Computed values

| crystal | space group | case | functional | remark | result |
|---|---|---|---|---|---|
| LaIrPoO6 | P312 | - | PET-MAD-S 1.6 (machine-learned potential) | - | stiffness matrix element C44 45.72 GPa; VRH Poisson's ratio 0.348; speed of sound (longitudinal, polycrystalline) 4.617 km s⁻¹; aggregate shear-wave velocity V_S 2.229 km s⁻¹; θ_D from elastic constants 303.7 K |
| Al3PAsSb | P3m1 | +2.4% biaxial strain in the (11-20) plane | AM05 | - | computed E_g^dir 0.289 eV |
| Nb3Mo5 | P-4m2 | - | HSE06 | doubtful: it includes the strain energy of another functional's geometry | heat of formation -0.1 eV per atom |
| RuPdGaAl | F-43m | - | HSE03 | - | density of electronic states g(E) within roughly 0.2 eV on either side of the Fermi level 0.304 states/eV per atom; avg. Fermi velocity v_F 5.601 10⁵ m/s |
| Mg3BN3 | P4/mmm | - | r2SCAN | without LO-TO splitting | ω_max(Γ) 1778 cm-1 |
| MgIn2HfO6 | R3 | - | r2SCAN | - | ⟨ε_∞⟩ 4.061; long-wavelength refractive index n_∞ averaged over polarisation directions 2.015; optical anisotropy Δn (n_e − n_o) -0.060 |
| AuAg4 | I4/m | at 2.5 GPa | HSE06 | - | density of electronic states g(E) within roughly 0.2 eV on either side of the Fermi level 0.210 states/eV per atom |
| Ca8CdPd3 | P422 | - | r2SCAN | without LO-TO splitting | ω_max(Γ) 208 cm-1 |